Simulation summary

hydroxylated monoclinic HfO2 (001) facet with 7.6 μ-OH groups per nm², surface O atom (bonded to 2 Hf, and to Mg of the adsorbate; 0.7 Å below the adsorbate-free surface's top heavy atom; one of 2 alike) beside the adsorbed product of the step O-H* + MgCp2 → O-Mg(C5H5)* + CpH, surface coverage 0.95 nm⁻²; HSE06 ΔSCF on r2SCAN+rVV10 geometries (remark: its lab check passed, but had no case like this; the product may have lower forms); E_B(O 1s) (adsorbate-free surface E_vac = 0, calibrated to one experimental line) 534.77 eV; O 1s core-level shift with respect to the substrate line -0.54 eV
α-cristobalite SiO2(101) with 4.9 single silanols per nm², O atom (in C12H21O5Ti; bonded to 2 O) of the adsorbed product of the step O-Ti(C5Me5)(OMe)2* + O3 → O-Ti(OMe)2(C5Me5O3)* (earlier: Ti(C5Me5)(OMe)3 binds at O-H and loses OMe as MeOH), coverage 0.61 per nm²; r2SCAN ΔSCF on r2SCAN+rVV10 geometries (remark: its lab check passed, but had no case like this; the product may have lower forms; less sure, as electrons probably drifted into a level that the hole pulls down); E_B(O 1s) (adsorbate-free surface E_vac = 0, calibrated to one experimental line) 540.15 eV; O 1s core-level shift with respect to the substrate line 2.18 eV; final-state (screening) contribution to the O 1s binding energy shift from the substrate line -0.70 eV